{"formula": "4H-carborundum", "sg": "P6₃mc", "case": "complex formed by a Cl-for-C substitution and a vanadium-for-Si substitution, 4H polytype, charge -1, spin 3/2, on the hexagonal site of C and the hexagonal site of Si, about Cs symmetry, nucleus: V with 3 C at 1.99 to 2.00 Å and 1 Cl at 2.34 Å, part of the defect and with the most spin", "xc": "DD-PBE0 on HSE06 geometries", "remark": "transition-metal guests' couplings missed their lab check; the orbital term is left out, and may be large", "A_iso(⁵¹V) [MHz]": 49.5, "⁵¹V anisotropic hyperfine coupling constant b (A∥ = A_iso + 2b) [MHz]": 41.3}